Calculated properties

When an O atom (bonded to 2 In and 2 Zn; 3.89 Å from the defect) at an O vacancy holding two H (charge +2; as one H on metal and a hydroxyl; the missing O was bonded to 2 Ga and 1 Zn; nearest metals Ga at 1.8 Å, Zn at 1.9 Å, Ga at 2.4 Å, In at 2.8 Å and Zn at 3.6 Å) in amorphous InGaZnO$_4$ quenched at 270 K/ps is calculated with LAK on r2SCAN geometries (remark: such values missed their lab check; a learned potential made the glass; includes a lasting rearrangement of the glass), the NQCC C_Q for ¹⁷O is -2.93 MHz.